DFT results

compound	space group	case	theory	remark	result
CuHSe	P-1	-	r2SCAN+D3(BJ)	-	calculated electronic band gap 0.00 eV
CuScSe2	I-42d	-	GGA-PBEsol	-	compression modulus 66 GPa
TiNiSi2	P4/nmm	-	GGA-PBEsol	without LO-TO splitting	highest optical phonon frequency at Γ 394 1/cm
GaSeF	R3m	P = 6 GPa	LDA	-	average volume per atom 17.9 Å3/atom